Computed values

crystal  symmetry  theory  result
PdTeS  Cc  r²SCAN+rVV10  theoretical direct band gap 0.34 eV
CaThV₂O₈  I-4m2  HSE06 hybrid DFT  theoretical E_gap 4.56 eV
Be2ZnP2  R3m  DFT (PBEsol)  mass density 3.26 g/cm³
RbTlBi2S4  C2  r2SCAN meta-GGA  electron band mass 0.47 m₀
Ru₂Ir₇C  R3m  r2SCAN meta-GGA  heat of formation 0.08 eV per atom
rock salt chromium nitride  -  r2SCAN meta-GGA  m*_DOS,e 0.54 m₀; effective electron mass mn* in the direction of lowest mass 0.22 m₀; largest principal value of the conduction-band effective mass tensor 0.22 m₀; CB to CB+1 separation ΔE at the CBM k-point 0.09 eV; DOS effective mass md* for holes 2.89 m₀; effective hole mass mh* along the direction of smallest mass 1.04 m₀
LiLuS2  R-3m  a calculation of effective masses (r²SCAN on HSE06's structure, without spin-orbit coupling)  effective hole mass mh* along the direction of smallest mass 0.42 m₀; effective hole mass mh* along the direction of largest mass 2.18 m₀; energy separation to the next band at the valence band maximum 0.15 eV; smallest r²SCAN direct gap between the first and second conduction bands near the band edge 2.84 eV; smallest separation ΔE_min to the next band for near-edge hole states 0.02 eV
PbSn2SeS2  I4/mmm  r²SCAN+rVV10  mass density 6.28 g/cm³; energy above the convex hull of competing phases 81 meV per atom; cohesive energy Ec 3.64 eV per atom; density of states at the Fermi energy 0.01 per eV per atom